DFT results

PBEsol on r2SCAN geometries run on B on Ni's site in amorphous Ni60Nb40, mean over sites (remark: not checked against measurements; a learned potential made the glass; some hops differ from the host atom's; only 2 sites gave a value; sites were chosen for an easy hop of the host's atom) finished: binding energy to a neighboring Ni vacancy (positive = attractive) = 0.13 eV